Calculated properties

| Crystal | Symmetry | Case | Method | Remark | Formation energy per atom [eV per atom] | experimental value |
|---|---|---|---|---|---|---|
| Ni5AuSn2 | Amm2 | - | PET-OMat-S (machine-learned potential) | - | -0.11 | - |
| Cu3BrI2 | Cm | Cm order | PBE+D3(BJ) | doubtful: it includes the strain energy of another functional's geometry | -0.27 | - |
| VGaAg2Te4 | #82 | - | BLYP | doubtful: it includes the strain energy of another functional's geometry | -0.10 | - |
| GeO | Cmce | - | DFT (LDA) | doubtful: it includes the strain energy of another functional's geometry | -1.16 | GeO (phase not stated): formation enthalpy -62.6 kcal/mol (298.15 K, brown form) |
| anatase-type ZrO2 | I41/amd | - | DFT-r2SCAN | - | -3.70 | ZrO2 (phase not stated): formation enthalpy -258.2 kcal/mol (298 K) |
| TaAs (tantalum arsenide) | #109 | - | DFT (LDA) | - | -0.63 | - |
| defect chalcopyrite cadmium indium selenide | #82 | - | DFT (LDA) | doubtful: it includes the strain energy of another functional's geometry | -0.50 | - |
| FeV4S8 | #216 | - | SevenNet-0 (machine-learned potential) | - | -0.85 | - |
| Zn4PTe2Br | #25 | - | PET-MAD-S 1.6 (machine-learned potential) | - | -0.56 | - |
| BaGeCO | #160 | - | DFT-PBE | doubtful: it includes the strain energy of another functional's geometry | 0.30 | - |
| Ru2GdSi2 | #139 | - | DFT-PBEsol | - | -0.92 | - |
| Ni2GeNb | Pmmn | - | DFT-r2SCAN | doubtful: it includes the strain energy of another functional's geometry | -0.30 | - |
| Hg6ZnSeTe6 | R3m | - | DFT-PBEsol | - | -0.17 | - |
| Zr2SSe3 | #156 | - | PBE+D3(BJ) | - | -1.27 | - |
| LiInCo4Se8 | F-43m | - | DFT-r2SCAN | - | -0.50 | - |
| K2HfWF12 | Cmmm | - | PET-MAD-S 1.6 (machine-learned potential) | - | -3.32 | - |